## MnAlTe [F-43m, No. 216], constrained to the MnRhTe lattice
DFT-PBEsol results
electronic DOS in a window of about ±0.2 eV centered on the Fermi energy: 0.946 states/eV per atom
Fermi-surface average of v_F: 3.662 10⁵ m/s
spin polarization around the Fermi energy: -50.78 %
maximum local spin moment: 3.107 μB

## ordered Sn₀.₅Ge₀.₁₂₅Si₀.₃₇₅ [R3m, No. 160], shear strain of +2.25% between the [1-100] and [0001] directions
DFT-r2SCAN results
remark: doubtful
electronic DOS in a window of about ±0.2 eV centered on the Fermi energy: 0.166 states/eV per atom

## ZrTiCo2Cu2In2 [P-4m2], +1.6% biaxial strain in the (110) plane
DFT (LDA) results
electronic DOS in a window of about ±0.2 eV centered on the Fermi energy: 0.915 states/eV per atom
elastic strain energy: 3.950 meV per atom
half-trace of the in-plane stress tensor (compression negative): 2.880 GPa

## TiAg₂In [P4mm, No. 99]
SCAN results
electronic DOS in a window of about ±0.2 eV centered on the Fermi energy: 0.649 states/eV per atom
Fermi-surface average of v_F: 3.894 10⁵ m/s

## ZrPd2 [Fddd]
BEEF-vdW results
electronic DOS in a window of about ±0.2 eV centered on the Fermi energy: 0.424 states/eV per atom

## YAlSn [P-6m2, No. 187]
DFT-r2SCAN results
electronic DOS in a window of about ±0.2 eV centered on the Fermi energy: 0.194 states/eV per atom
Fermi-surface average of v_F: 4.703 10⁵ m/s

## TiMn2Ga [Fm-3m], -1.2% biaxial strain in the (001) plane
MGGAC results
remark: doubtful
electronic DOS in a window of about ±0.2 eV centered on the Fermi energy: 0.686 states/eV per atom
Fermi-surface average of v_F: 4.257 10⁵ m/s
spin polarization around the Fermi energy: -29.95 %
maximum local spin moment: 3.351 μB

## RuPb₂ [I4/mcm, No. 140], P = 4.5 GPa
DFT-r2SCAN results
electronic DOS in a window of about ±0.2 eV centered on the Fermi energy: 0.762 states/eV per atom

## Ag₄IrCu [I422, No. 97], constrained to the Mg₄IrCu lattice
HSE12s results
electronic DOS in a window of about ±0.2 eV centered on the Fermi energy: 0.249 states/eV per atom

## CaRuRhAs₂ [I-4m2, No. 119]
WC results
electronic DOS in a window of about ±0.2 eV centered on the Fermi energy: 0.399 states/eV per atom

## Cu₂HgGeSe₂Te₂ [Fmm2, No. 42], under biaxial strain of +1.6% in the (010) plane, other dimensions fixed
DFT-r2SCAN results
electronic DOS in a window of about ±0.2 eV centered on the Fermi energy: 0.097 states/eV per atom
elastic strain energy: 5.137 meV per atom
half-trace of the in-plane stress tensor (compression negative): 1.902 GPa

## YHfAl [P4/nmm]
r²SCAN+SOC results
electronic DOS in a window of about ±0.2 eV centered on the Fermi energy: 0.881 states/eV per atom

## Mo₃Ir [Pm-3n, No. 223], -2% [111] uniaxial strain
DFT-HSE06 results
electronic DOS in a window of about ±0.2 eV centered on the Fermi energy: 0.829 states/eV per atom
elastic strain energy: 5.196 meV per atom
uniaxial stress σ (positive in tension): -5.409 GPa

## Sn₅Si₂C [P3m1, No. 156]
DFT-HSE06 results
electronic DOS in a window of about ±0.2 eV centered on the Fermi energy: 0.139 states/eV per atom

## ordered HgS₀.₂₅Te₀.₇₅ [C2/m, No. 12], constrained to the Sn₄STe₃ lattice
DFT-r2SCAN results
electronic DOS in a window of about ±0.2 eV centered on the Fermi energy: 0.463 states/eV per atom

## La3SnO [Pm-3m], -0.8% biaxial strain in the (001) plane
AM05 results
electronic DOS in a window of about ±0.2 eV centered on the Fermi energy: 0.943 states/eV per atom
elastic strain energy: 1.734 meV per atom
half-trace of the in-plane stress tensor (compression negative): -1.320 GPa